First-principles data

compound  symmetry  functional  E_mix (ref. Zr2Nb2C3 and Al2Nb2C3, both C2/m) [meV atom⁻¹]
ZrAlNb2C3  Cm  RPA@r²SCAN  39.53